r²SCAN gives a (001) slab of tetragonal ordered Zr0.6Ti0.4N in I4/mmm (11.1 Å thin film) (remark: doubtful) a density of states N(E) averaged over approximately EF ± 0.2 eV of 0.445 states/eV per atom.

r²SCAN gives rhombohedral LaLuO3 in R-3 a V/N of 16 A^3/atom.

PET-MAD-S 1.6 (machine-learned potential) gives cadmium substituting for aluminum (Cd_{Al}) in trigonal Sc3CoAl3Sn2 in P31m (on 1 of 9 sublattice sites) a substitutional energy of 0.8 eV.

OFR2 gives a (10-10) slab of trigonal Na2ThF6 in P321 (20.7 Å thin film) an electron affinity (EA) of 1.1 eV.

GAM predicts that tetragonal AgCu4 in I4/mmm has a density of states N(E) averaged over approximately EF ± 0.2 eV of 0.290 states/eV per atom.

vdW-DF2 predicts that a neutral tungsten interstitial (W_{i}) in monoclinic AgBiW2O8 in C2/m (24-atom supercell, elemental reference states) (remark: doubtful: it includes the strain energy of another functional's geometry) has a formation energy of 3.8 eV.

HSE predicts that monoclinic SrAsH in P2_1/m has a theoretical band gap Eg of 1.2 eV.

r²SCAN predicts that rhombohedral LaY2Ni9 in R-3m has a V/N of 14 A^3/atom.

r²SCAN predicts that gold substituting for magnesium (Au_{Mg}) (5-fold site) in tetragonal Mg3BN3 in P4/mmm (on 1 of 24 sublattice sites) has a unit cell dimension a of 3.087 Å, a unit-cell parameter c of 7.902 Å, an avg. dopant–NN distance (5 neighbors) of 2.467 Å and a ΔV_atom/V_atom of 0.908 %.

HSE gives a (110) slab of tetragonal Ti2NbSb in P4/mmm (7.3 Å thin film) a workfunction of 4.2 eV.

HSE06+D3(BJ) predicts that a neutral interstitial hydrogen atom (H_{i}) in triclinic Bi3SbS2Te4 in P1 (30-atom host supercell) has a theoretical energy gap between occupied and unoccupied states of 0.000 eV.

r2SCAN+rVV10 predicts that S substituting for Se in YSeO3F in P21/c (1 in 4) has a theoretical widest gap in the density of states around EF of 4.395 eV and a theoretical energy gap between occupied and unoccupied states of 4.395 eV.